magnesium–yttrium neutral-atom pair in isolation, lowest-energy state found, zero impact parameter, as a function of c.m. collision energy / scalar-relativistic PBE0 (remark: not checked against measurements) / r_min(E = 1000 eV) 0.4953 angstrom / r_min(E = 3000 eV) 0.3229 angstrom
OH-terminated a-MoO3 (4.1 OH/nm²) as a model for molybdenum native oxide, inhibitor layer of butanal (bound by butanal → C4H8O*), cell footprint 1.46 nm² / r²SCAN+rVV10 (remark: this method missed its lab check on layers' densities and losses; one patch of a glass that a learned potential made; some protons have moved; this layer may not form) / mean reaction energy of the molecules added between 0 and 0.7 per nm² -0.75 eV / mean reaction energy of the molecules added between 0.7 and 1.4 per nm² -0.98 eV / mean reaction energy of the molecules added between 1.4 and 2 per nm² -0.99 eV / mean reaction energy of the molecules added between 2 and 2.7 per nm² -0.36 eV / mean reaction energy of the molecules added between 2.7 and 3.4 per nm² -0.51 eV / mean reaction energy of the molecules added between 3.4 and 4.1 per nm² -0.42 eV
O guest atoms at the symmetric (11-21)[1-100] tilt boundary of hcp Ru, interstitial impurity, 1.19 impurity atoms per nm² / r2SCAN / shortest oxygen-ruthenium distance 1.93 angstrom / QTAIM (Bader) atomic charge of the O solute -0.99 e / solute-induced expansion normal to the boundary (relative to the clean boundary) 0.06 angstrom
phosphosilicate glass (PSG) with P:Si = 1:8 (Si32P4O74 model), reaction Si-O + NH3 → Si-NH2 + H-O of one molecule with one Si-O bond, at a typical Si–O–Si linkage of 131°, breaking bond 1.62 Å, target Si bonded to 4 O, leaving O to 2 Si / rev-vdW-DF2 on r²SCAN+rVV10 geometries (remark: barely checked against measurements; the glass is a bond-switching model; probably about 0.2 eV too low, to judge by coupled cluster on molecules) / barrier height ΔE‡ relative to the infinitely separated molecule and glass 1.55 eV / activation energy relative to the molecule's lowest-energy state next to the bond 1.68 eV